Crystal, Space group, System, Theory, Result, expt.
Cu2Sb, "P4/nmm, #129", -, PBE, a-axis length 4.035 angstrom; lattice constant c 6.150 angstrom; ρ_calc 8.255 g/cc; mean NN distance 2.620 angstrom, "a = 4.001, c = 6.104 Å (C38 (Cu2Sb type)), density 8.339 g/cm³"
cubic SrRuO3, Pm-3m, -, PBEsol, a-axis length 3.911 angstrom; ρ_calc 6.569 g/cc; mean NN distance 2.118 angstrom; shortest O–neighbor distance in the first coordination shell 1.956 angstrom; maximum distance from O to its first-shell neighbors 1.956 angstrom, "SrRuO3 (orthorhombic, Pnma): density 6.484 g/cm³"
HfSSe, "P3m1, #156", +0.5% (0001) biaxial strain, PBE+D3(BJ), a-axis length 3.674 angstrom; lattice constant c 5.913 angstrom; ρ_calc 6.954 g/cc; mean NN distance 2.583 angstrom; shortest Se–neighbor distance in the first coordination shell 2.672 angstrom; maximum distance from Se to its first-shell neighbors 2.672 angstrom, -
In3GaSe3S, P3m1, +0.5% biaxial strain in the (0001) plane, PBE+D3(BJ), a-axis length 3.947 angstrom; lattice constant c 16.25 angstrom; ρ_calc 5.176 g/cc; mean NN distance 2.591 angstrom; shortest In–neighbor distance in the first coordination shell 2.550 angstrom; maximum distance from In to its first-shell neighbors 2.787 angstrom, -
FeV2Cu3O6, "C2/m, #12", -, PBE+U, a-axis length 11.66 angstrom; b 3.077 angstrom; lattice constant c 9.115 angstrom; angle between the a and c axes of the conventional cell 119.1 deg, -
Bi3AlO6, R3, +3% biaxial strain in the (0001) plane, PBE, a-axis length 6.000 angstrom; lattice constant c 14.47 angstrom; ρ_calc 8.280 g/cc; mean NN distance 2.093 angstrom; shortest O–neighbor distance in the first coordination shell 1.974 angstrom; maximum distance from O to its first-shell neighbors 2.033 angstrom, -
CuNa3O3, "P42/mnm, #136", +0.75% (110) biaxial strain, PBEsol, a-axis length 9.180 angstrom; lattice constant c 4.469 angstrom; ρ_calc 3.184 g/cc; mean NN distance 2.016 angstrom; shortest Cu–neighbor distance in the first coordination shell 1.825 angstrom; maximum distance from Cu to its first-shell neighbors 1.878 angstrom, -
Zr2PbBaO6, "Pmm2, #25", uniaxial [001] strain of +1%, PBEsol, a-axis length 4.142 angstrom; b 5.863 angstrom; lattice constant c 5.990 angstrom; ρ_calc 7.111 g/cc; mean NN distance 2.162 angstrom; shortest Zr–neighbor distance in the first coordination shell 2.003 angstrom, -